transition-state theory on HSE06-D3(BJ)//r²SCAN+rVV10 with a ωB97M-V cluster correction gives the reaction O-Sn(NMe2)3* + H → O-Sn(NMe2)2* + HNMe2 (ligand's removal by a hydrogen atom; following O-H* + Sn(NMe2)4 → O-Sn(NMe2)3* + HNMe2; the grafted Sn is bonded to one O of the surface) on α-cristobalite SiO2(101) with 4.9 single Si-OH groups per nm² (surface cell area 1.63 nm²) (remark: not checked against measurements; a barrierless path may exist; a lower path may exist) a log10 of the rate of crossing the barrier in s⁻¹ (from the gas at 1 Torr, per free site, 200 °C) of 2.8, a log10 of the rate of crossing the barrier in s⁻¹ (from the gas at 1 Torr, per free site, 300 °C) of 3.2 and a log10 of the rate of crossing the barrier in s⁻¹ (from the gas at 1 Torr, per free site, 400 °C) of 3.4. PBEsol predicts that the band of the symmetric C-H stretch of CH2 bonded to C and S (one mode per cell) at the reacting site after the step OH* + EtSH → SEt* + H2O on hydroxylated monoclinic HfO2(-111), with 2.3 terminal OH and 2.3 bridging OH per nm² (1.3 nm² cell) (remark: not checked against measurements; the product may have lower forms; rough, from few k-points) has an infrared intensity (per cell, summed over both in-plane directions) of 3.5 km/mol. HSE06 predicts that the fluorine-on-oxygen substitutional defect in InGaZnO4 (amorphous, low density, 5.24 g/cm³) (O site, d(O–Ga) = 1.82, 1.89 Å and d(O–Zn) = 2.03 Å in the pristine structure, EF = E_CBM, chemical potentials from ½F2 and ½O2) (remark: a learned potential made the glass; not checked against measurements; one site in one model) has a formation energy (charge +1) of -0.67 eV. harmonic transition-state theory on optB88-vdW//rev-vdW-DF2 gives the loss of one F atom from adsorbed Al(CH3)2F to the Mo(111) surface, leaving Al(CH3)2* and F* (remark: the same calculation in rev-vdW-DF2 missed its lab check on barriers) a log10 of the forward rate constant in s⁻¹ (200 °C) of 4.9, a log10 of the forward rate constant in s⁻¹ (300 °C) of 6.3, a log10 of the forward rate constant in s⁻¹ (400 °C) of 7.3, a log10 of the backward rate constant in s⁻¹ (300 °C, per site at unit coverages) of 10.7 and a log10 of the reaction probability per collision from the gas (300 °C) of 0.0. r²SCAN+rVV10 predicts that a Hf atom (in F4Hf; bonded to 4 F, and to Cl of the surface) of reacted HfF4 (turned into ClF4Hf (with Cl from the slab, on Si)) on Si(100)-(2×1), with one Cl on each dimer atom (coverage 0.85 per nm²) (remark: other products may be lower) has a shortest bond length Hf-F of 1.88 Å, a longest bond length Hf-F of 2.36 Å, a bond length Hf-Cl (to the surface) of 2.34 Å and a height above the adsorbate-free surface's top heavy atom of 1.0 Å. binary-encounter-Bethe (BEB) theory on Hartree-Fock orbitals with an ωB97M-V threshold predicts that gaseous AlH2(SiH3) (name: dihydrido(silyl)aluminium) (remark: not checked against measurements) has an electron-impact ionization rate coefficient (Maxwellian electrons, kT = 2 eV) of 3e-16 m³/s, an electron-impact ionization rate coefficient (Maxwellian electrons, kT = 3 eV) of 2.5e-15 m³/s, an electron-impact ionization rate coefficient (Maxwellian electrons, kT = 5 eV) of 1.5e-14 m³/s and an electron-impact ionization rate coefficient (Maxwellian electrons, kT = 10 eV) of 7.3e-14 m³/s. r²SCAN+rVV10 gives the reaction N-H* + PH3 → N-PH2* + H2 on amorphous Si3N4 with 4.3 NH2 and 4.3 NH per nm² (1.16 nm² cell) (remark: not checked against measurements; its edge-sharing tetrahedra may be unusually reactive; one patch of a glass that a learned potential made; the slab has a lower form) a reaction energy (from the separated reactants to the adsorbed products) of 0.23 eV, a reaction energy (from the separated reactants to the separated products) of 0.32 eV and a desorption energy of the gaseous product of 0.09 eV. RPBE//rev-vdW-DF2 predicts that the reaction CO2* → CO* + O* on Ru(10-11) (remark: the reactant is unbound in this method, so this means little) has an activation barrier from the adsorbed reactant of 0.11 eV. rev-vdW-DF2 predicts that W(CH3)2_ads → W(CH2)(CH3)_ads + H_ads on silicon-terminated tetragonal WSi2(112) (remark: this method puts whole depositions too far uphill) has a reaction energy (each species adsorbed separately) of -0.29 eV.